At the DFT-PBE level, Bi$_{2}$InTlF$_{8}$ (Cm, No. 8) shows a mean distance from Tl to its 6 nearest neighbours of 2.841 Å and a mean distance from In to its 6 nearest neighbours of 2.809 Å.